Computed values

Q: What does HSE06 give for NaLiB2C2 [Pmm2]?
A: The volume is 9 Å3/atom.

Q: What does PET-OMAD-S (machine-learned potential) give for Zr2TiN2 [C2/m]?
A: The volume is 13 Å3/atom.